Within r2SCAN, Cs6O [I4/mmm] is found to have a formation energy of -0.48 eV atom⁻¹.
Within r2SCAN, NiS [P2₁3] is found to have an incompressibility of 83 GPa. Measurements on NiS (NiAs type, P63/mmc) find a bulk modulus of 156 GPa (isothermal, powder XRD).
ordered Sc₀.₂₅Al₀.₇₅N [R3m] (temperature: 300, grain: 20) was studied in Boltzmann equation in PET-MAD, on a structure that the potential relaxed and DFT didn't, where its mean LTC in 20 nm grains at 300 K from Boltzmann transport calculations using a machine-learned force field equals 17.83 W/(m K).
BiSc₄Si₂O₄ [I4/mmm] was studied in r2SCAN, where its G equals 44 GPa and its elastic modulus (E) equals 114 GPa.
Hf₆Fe₂₃ [Fm3̄m] was studied in r2SCAN, where its formation energy equals -0.15 eV atom⁻¹.
Ta2SiO6 [P42/mnm] was studied in r2SCAN, where its G equals 148 GPa and its elastic modulus (E) equals 379 GPa.
SrNi₃Sb₃ [Pm3̄] was studied in r2SCAN, where its magnetization M equals 0.00 μ_B/atom.
Zn₂SnP₂Te [I4̄m2] was studied in r2SCAN, where its theoretical minimum vertical gap between the valence and conduction bands equals 0.85 eV.
Ca₂Nb₂O₇ [Ima2] was studied in a learned potential, harmonic, on a structure that the potential relaxed and DFT didn't, where its lowest Γ-point optical phonon frequency from a machine-learned potential (negative if imaginary) equals -46 1/cm, its highest Γ-point phonon frequency without LO-TO splitting (machine-learning potential) equals 940 1/cm, its MLIP-predicted frequency of the softest cell-doubling mode (negative for an unstable mode) equals -53 1/cm, its imaginary soft-mode frequency from an ML potential (most negative value, 0 if none) equals -53 1/cm and its highest phonon frequency from a machine-learned interatomic potential equals 953 1/cm.
Within HSE06, BaB₆O₄N₄ [Pmna] (spin-unpolarized) is found to have a theoretical band gap of 4.74 eV.
Within r2SCAN, Ca₂N [R3̄m] is found to have a theoretical band gap of 0.00 eV.
Ca2CrHf4V2Si3O24 [C2] was studied in r2SCAN, where its volume equals 15.0 Å3/atom.